monoclinic ZrO2, tungsten dopant on a zirconium site, in its lowest form at each charge | HSE06 (remark: the supercell may bias an open shell's anisotropy; not checked against measurements) | slope of defect formation energy vs. (001) biaxial tensile strain, charge state +1, Fermi level at VBM 133 meV/% | first derivative of the defect formation energy with respect to tensile strain, [100] uniaxial stress, q = +1, Fermi level pinned at the top of the valence band 64 meV/%
Al(Me-amd)(CH3)2 adsorption on the Al/Rh-terminated (110) surface of RhAl, Me-amd: N,N'-dimethylacetamidinate | RPBE//rev-vdW-DF2 (remark: the same calculation in rev-vdW-DF2 missed its lab check) | chemisorption or physisorption energy (negative if bound) 0.22 eV | formation energy ΔEf with respect to solid aluminum and gaseous CH4, NH3 and H2 5.86 eV
dissociation step [Ni(C5H7O2)(H2O)4]⁺ = [Ni(C5H7O2)(OH)(H2O)3] + H⁺ (aqueous), ligand, in any protonation state: acetylacetonate | r²SCAN-D4/SMD//B3LYP-D4 with no outer waters and a literature proton hydration energy (remark: the same calculation in ωB97M-V/SMD missed its lab check; the method's mean absolute error on like measurements is 4.0 log units) | acidity constant pK_a at 25 °C 13.6
isolated neutral C–K diatomic system, lowest electronic state found, classical scattering by the repulsive part of the potential, by centre-of-mass energy | scalar-relativistic CCSD(T) (remark: not checked against measurements) | momentum-transfer cross section at 100 eV 2.06 Å² | momentum-transfer cross section at 300 eV 1.13 Å² | momentum-transfer cross section at 1000 eV 0.452 Å² | momentum-transfer cross section at 3000 eV 0.174 Å²
AlF2 on Al/Ir-terminated IrAl(110) | rev-vdW-DF2 (remark: this method missed its lab check) | reaction energy of formation from solid aluminum, gaseous HF and gaseous H2 -4.60 eV
near-interfacial nitrogen vacancy in the Si3N4/Si(001) system, 4.3 Å into the amorphous Si3N4 from interface 2, at a site bonded to 3 Si | HSE06 (remark: one site in one model) | net spin moment, q = 0 1 Bohr magnetons | shortest Si···Si separation across the vacancy, charge state 0 2.56 Å | Hirshfeld spin on the main spin-bearing atom, Si, q = 0 0.47 Bohr magnetons
the reaction Al(acac)* → Al* + acac* on Ru(10-11), acac: acetylacetonate | rev-vdW-DF2 (remark: this method puts whole depositions too far uphill) | ΔE of reaction with adsorbates at infinite separation 0.12 eV
Al in Fm-3m, pair of substitutional manganese (replacing aluminum) and interstitial oxygen atoms, 108-site supercell, 2.06 Å apart, sharing no host neighbours, O beside 3 Al | r2SCAN (remark: not checked against measurements) | binding energy Eb (positive values indicate an attractive interaction) -0.332 eV
zinc-blende AlAs in F-43m, interstitial Na, in the growth that favours it most, with chemical potentials relative to the elements of -0.49 eV for Na | r²SCAN with HSE06 band edges (remark: a lower state may be missing; not checked against measurements) | E_form at the VBM (q = +1) 0.21 eV | formation energy with the Fermi level at midgap 1.25 eV
4H-SiC, germanium dopant on a silicon site next to a carbon-on-silicon antisite, 4H polytype, charge 0, Cs symmetry, local vibrational mode: the highest of 4, mostly of atoms other than the defect's C, in a phonon gap | RPBE at r²SCAN's lattice (remark: its lab check passed, but had no case like this) | harmonic vibrational wavenumber 717 cm^-1
HCN adsorbed on Si-terminated NiSi2(111) | rev-vdW-DF2 | shortest C–Si bond length between adsorbate and surface 2.01 Å | shortest N–Si bond length between adsorbate and surface 1.79 Å | C–H bond length in the adsorbate 1.10 Å | C–N bond length in the adsorbate 1.28 Å
gas-phase electron-impact dissociative ionization In(SH)2 + e⁻ → SH⁺ + In(SH) + 2e⁻ | PBE0-D3(BJ)//ωB97X-D3(BJ) (remark: not checked against measurements) | 0 K thermochemical limit for the reaction 11.83 eV
diffusion of the Ge interstitial or interstitialcy along the Σ5 (310)[001] symmetric tilt grain boundary in diamond-cubic Si, charge 0 | DD-PBE0 (remark: not checked against measurements; its electronic state is unsure) | segregation energy relative to the same defect in bulk Si (negative = favorable) -1.34 eV
oxygen vacancy with 2 incorporated fluorine atoms near the interface of amorphous HfO2 on amorphous InGaZnO4, 0.0 Å into the amorphous HfO2 from interface 1 | HSE06 (remark: one site in one model) | net spin moment, q = +1 1 Bohr magnetons | Hirshfeld spin on the main spin-bearing atom, O, q = +1 0.48 Bohr magnetons
tetragonal P42/nmc ZrO2 co-doped with Ta on 3.12% of cation sites and N on 1.56% of anion sites, stress-free, one quasi-random Zr31TaO63N cell | r²SCAN+rVV10 (remark: not checked against measurements) | VRH bulk modulus 188 GPa | Hill average of the shear modulus, μH 71 GPa
reaction Ti(CH3CH(CH3)O)3(NH)* → Ti(CH3CH(CH3)O)3N* + H* on N/Ti-terminated TiN(100) | r²SCAN+rVV10//rev-vdW-DF2 (remark: the same calculation in rev-vdW-DF2 missed its lab check) | activation energy from the adsorbed reactant 1.50 eV